First-principles data

At the rev-vdW-DF2 level, WPtSe4 (space group No. 12) shows an electronic density of states near the Fermi level (within about 0.2 eV) of 0.531 states/eV per atom. According to TM, MoV2O6 (space group No. 162) (+1.2% biaxial strain in the (0001) plane) has an electronic density of states near the Fermi level (within about 0.2 eV) of 0.302 states/eV per atom, a spin polarisation of the electronic states near the Fermi level of 97.17 % and a maximum local spin moment of 1.404 μ_B. At the PBEsol level, Al4Ta2Zr (space group No. 139) shows an electronic density of states near the Fermi level (within about 0.2 eV) of 0.323 states/eV per atom. According to WC, GaCu2AgTe4 (space group No. 121) has an electronic density of states near the Fermi level (within about 0.2 eV) of 0.612 states/eV per atom. According to HSE06, Al3Cr (space group No. 139) (-1% uniaxial strain along [001]) (remark: not the ground state) has an electronic density of states near the Fermi level (within about 0.2 eV) of 0.236 states/eV per atom, a spin polarisation of the electronic states near the Fermi level of -30.22 % and a maximum local spin moment of 3.125 μ_B. At the HSE06 level, PtTlF3 (space group No. 221) shows an electronic density of states near the Fermi level (within about 0.2 eV) of 0.229 states/eV per atom. According to mTASK, L12 Pt3Co (+2% biaxial strain in the (110) plane, other dimensions held) has an electronic density of states near the Fermi level (within about 0.2 eV) of 0.722 states/eV per atom, a ⟨vF⟩ of 4.502 10⁵ m/s, a spin polarisation of the electronic states near the Fermi level of -10.10 % and a maximum local spin moment of 2.442 μ_B. Measurements on unstrained Pt3Co (Cu3Au type, Pm-3m) find an ordered moment of 1.64 μB (for Co, atomically ordered). According to HSE06, Ta3W3Mo2 (space group Immm) (-2.4% uniaxial strain along [001]) has an electronic density of states near the Fermi level (within about 0.2 eV) of 0.406 states/eV per atom, an energy difference ΔE with respect to the unstrained lattice of 8.172 meV/atom and a uniaxial stress (tension positive) of -7.027 GPa.